First-principles data

crystal; space group; case; method; remark; result
InP; F-43m; ordered alloy with Sb on 1 of 8 P sites, neutral In8P7Sb cell of symmetry F-43m, in shear on (111) along [11-2], other stresses relaxed; HSE06 on r²SCAN geometries; "not checked against measurements; a rough estimate, from a coarse k-mesh; earlier instabilities weren't tested"; ideal shear strength (estimated at the r2SCAN peak strain) 4.64 GPa
barium fluoride; Fm-3m; C1 fluorite lattice, fully relaxed shear along [100] on the (001) plane; r²SCAN; "this method missed its lab check; in r2SCAN an instability sets in before the peak"; "ideal shear strength (ISS) taken as the first peak in true stress 7.91 GPa; theoretical shear strength normalised by the shear modulus 0.300"
tantalum trialuminide; I4/mmm; D0₂₂ type, (001)[010] shear under 2 GPa hydrostatic tension held fixed, remaining stresses relaxed, stress and strain referred to the hydrostatically stretched state; RPBE; "not checked against measurements; in r2SCAN an instability sets in before the peak"; "ideal shear strength (ISS) taken as the first peak in true stress 14.9 GPa; engineering shear strain at peak shear stress 28 %"
rhodium aluminide; Pm-3m; fully relaxed (110)[1-11] shear deformation; RPBE; the same calculation in r2SCAN missed its lab check; ideal shear strength (ISS) taken as the first peak in true stress 12.1 GPa
cadmium telluride; F-43m; fully relaxed (110)[1-10] shear deformation; HSE06 on r²SCAN geometries; "the same calculation in r2SCAN missed its lab check; a rough estimate, from a coarse k-mesh; in r2SCAN an instability sets in before the peak"; ideal shear strength (estimated at the r2SCAN peak strain) 3.63 GPa
beryllia; P6₃mc; wurtzite-type, sheared along [2-1-10] on (0001) with the remaining stresses relaxed to zero; r²SCAN; this method missed its lab check; "ideal shear strength (ISS) taken as the first peak in true stress 27.8 GPa; theoretical shear strength normalised by the shear modulus 0.190"
Co; P63/mmc; under a constant hydrostatic pressure of 8 GPa, in shear on (0001) along [1-100], other stresses relaxed, stress and strain counted from the hydrostatic state; GGA-PBEsol; not checked against measurements; "ideal shear strength (ISS) taken as the first peak in true stress 8.86 GPa; engineering shear strain at peak shear stress 9.6 %"
Cu₃Sn; Pmmn; D0a, b < c < a, (001)[010] shear, other stress components relaxed; RPBE; the same calculation in r2SCAN missed its lab check; ideal shear strength (ISS) taken as the first peak in true stress 4.22 GPa
strontium fluoride; Fm-3m; C1 fluorite lattice, fully relaxed shear along [100] on the (001) plane; GGA-PBEsol; "the same calculation in r2SCAN missed its lab check; in r2SCAN an instability sets in before the peak"; ideal shear strength (ISS) taken as the first peak in true stress 9.52 GPa
Ga2O3; R-3c; corundum-type structure, in shear on (0001) along [2-1-10], other stresses relaxed; HSE06 on r²SCAN geometries; the same calculation in r2SCAN missed its lab check; ideal shear strength (estimated at the r2SCAN peak strain) 9.11 GPa
indium; I4/mmm; body-centred tetragonal structure, in shear on (011) along [1-11], other stresses relaxed; GGA-PBEsol; "the same calculation in r2SCAN missed its lab check; in r2SCAN the structure is unstable, or nearly so, even before it's strained; so low a stress is rough, and there may be a later peak; the functionals may not fail in the same way; earlier instabilities weren't tested"; ideal shear strength (ISS) taken as the first peak in true stress 0.62 GPa
niobium mononitride; Fm-3m; relaxed (110)[1-10] shear, constant hydrostatic P = 8 GPa, stress and strain measured from the pressurized state; RPBE; "not checked against measurements; in r2SCAN the structure is unstable, or nearly so, even before it's strained; earlier instabilities weren't tested"; "ideal shear strength (ISS) taken as the first peak in true stress 26.5 GPa; engineering shear strain at peak shear stress 17.5 %"
aluminum nitride; P6₃mc; ordered substitutional alloy with Sb occupying 1/8 of the N sites, B4 parent lattice, cell formula Al₈N₇Sb, cell symmetry P3m1, total charge 0, shear plane (10-10), shear direction [-12-10], all other stresses zero; RPBE; "not checked against measurements; earlier instabilities weren't tested"; "ideal shear strength (ISS) taken as the first peak in true stress 8.36 GPa; engineering shear strain at peak shear stress 16.2 %; change in ideal shear strength relative to the pure host -53.5 %"
gallium(III) arsenide; F-43m; ordered substitutional alloy with Mn occupying 1/8 of the Ga sites, charge-neutral Ga₇MnAs₈ cell with F-43m symmetry, sheared on the (111) plane in the [11-2] direction, remaining stresses relaxed to zero; GGA-PBEsol; "not checked against measurements; earlier instabilities weren't tested"; "ideal shear strength (ISS) taken as the first peak in true stress 4.14 GPa; engineering shear strain at peak shear stress 28 %; change in ideal shear strength relative to the pure host -17.9 %"
Nb; Im-3m; in shear on (112) along [11-1], other stresses relaxed; r²SCAN; "this method missed its lab check; the structure may change to another form before the highest stress; in r2SCAN an instability sets in before the peak"; "ideal shear strength (ISS) taken as the first peak in true stress 14.0 GPa; theoretical shear strength normalised by the shear modulus 0.578"